| compound | space group | case | theory | surface energy [J/m²] |
|---|---|---|---|---|
| AlGeTe3 | P-31m | (0001) surface | r2SCAN+rVV10 | 0.13 |
| Y<sub>3</sub>WO<sub>7</sub>(011) surface | C222<sub>1</sub> | - | r2SCAN | 0.92 |
| Be<sub>2</sub>Sn<sub>2</sub>AsP<sub>3</sub>(100) surface | C2 | - | r2SCAN+rVV10 | 1.15 |
| TaZnAl(131) surface | Cmcm | - | r2SCAN | 2.30 |
| antimony selenobromide (SbSeBr) | Pnma | (101) slab | r2SCAN+rVV10 | 0.20 |
| YIn3N4 | Cm | (31-3) surface | r2SCAN | 1.38 |
| D023 zirconium trialuminide(116) surface | I4/mmm | - | r2SCAN | 1.66 |
| barium copper sulfur fluoride (BaCuSF) | P4/nmm | (102) slab | r2SCAN | 0.47 |
| Y2Zr3Si4 | P41212 | (201) surface | r2SCAN | 1.79 |
| V<sub>3</sub>Re(331) surface | Fm-3m | - | r2SCAN | 3.13 |
| Hf3SnO8 | P1 | (1-11) surface | r2SCAN | 1.48 |
| HfAu | Pm-3m | (210) surface | PBEsol | 1.82 |
| zinc-blende indium(III) antimonide(210) surface | - | - | r2SCAN | 0.56 |
| Sc<sub>4</sub>Zn<sub>3</sub>Ga(0001) surface | R-3m | - | r2SCAN | 1.56 |
| CaAc2Ge2 | P4/mbm | (211) surface | r2SCAN+rVV10 | 1.08 |
| RbSrNb<sub>2</sub>O<sub>6</sub>(001) surface | P4/mmm | - | r2SCAN | 1.09 |